DFT results

HISS run on an O vacancy with 2 N in place of 2 O beside it near the interface of amorphous HfO2 on monolayer WS2, 1.1 Å into the amorphous HfO2 from interface 1 (remark: one site in one model; a metastable level in HSE06; involves a charge at which two N have bonded as N2 or its anion; a nearby site is lower; a lower state of another sort isn't counted; the defect moves or rebonds away from this site; includes a wider rearrangement of the stack; the same calculation in HSE06 missed its lab check) finished: ε(+5/+4) − E_VBM (monolayer WS2) = 1.69 eV, ε(+4/+3) − E_VBM (monolayer WS2) = 2.15 eV